DFT results

1. amorphous Ta2O5, one He atom, at one cell's bottleneck, in a ring of 6 Ta and 6 O atoms, centred 1.73 Å from the nearest atom of the undisturbed glass, closest contact He to O 2.09 Å: rev-vdW-DF2 on r²SCAN+rVV10 geometries (remark: not checked against measurements; a learned potential made the glass) energy barrier for permeation from the gas phase to the highest saddle point on the most favourable path through the glass 0.90 eV, diffusion energy barrier ΔE_diff (top of the easiest pathway through the glass, with the lowest-energy site as zero) 0.91 eV
2. SiH₃Cl* → SiH₂Cl* + H* on Br-precovered, Si-terminated tetragonal MoSi₂(112) (6.5 Br/nm²), 1.24 nm² cell: harmonic transition-state theory on optB88-vdW//rev-vdW-DF2 (remark: the same calculation in rev-vdW-DF2 missed its lab check on clean surfaces' barriers; the layer has a lower arrangement that the search missed; the barrier may be too high, as the path starts above the reactants' lowest state; the surface itself rearranges; the layer rearranges into a higher form than its reference, and a lower one may exist) log₁₀ of the reaction probability per gas-surface collision at 300 °C, without blocking by the layer -9.8
3. wurtzite GaN (P63mc), P on N's site next to a vacancy of N, net spin 0 μB at charge +3 and 1 μB at charge +2: HISS (remark: one charge is never the lowest (negative U); such values missed their lab check) reorganisation energy λ for q = +3, starting at the q = +2 equilibrium geometry 0.91 eV, Huang–Rhys factor for lattice relaxation after the charge-state change +2 → +3, evaluated in charge state +3 40, energy of the effective phonon mode at charge +3, 1D configuration coordinate for the +3/+2 transition 20 meV, reorganisation energy λ for q = +2, starting at the q = +3 equilibrium geometry 0.97 eV, Huang–Rhys factor for lattice relaxation after the charge-state change +3 → +2, evaluated in charge state +2 40, energy of the effective phonon mode at charge +2, 1D configuration coordinate for the +3/+2 transition 22 meV
4. amorphous-phase Ga₂O₃, Ga atom (bonded to 6 O; 3.47 Å from the defect) at interstitial H (charge -1; as H on metal; nearest metals Ga at 1.6 Å, Ga at 1.9 Å, Ga at 2.9 Å, Ga at 3.0 Å and Ga at 3.4 Å): r²SCAN (remark: not checked against measurements; a learned potential made the glass; usually not the lowest form at this charge; includes a lasting rearrangement of the glass; without the cell's charged background, about 0.2 eV higher per unit of positive charge; with the core hole its sign may differ) initial-state Ga 1s core-level binding energy shift relative to the Ga average in the defect-free film -0.23 eV, initial-state contribution to the Ga 1s binding energy shift, referenced to the same atom with no defect present -0.04 eV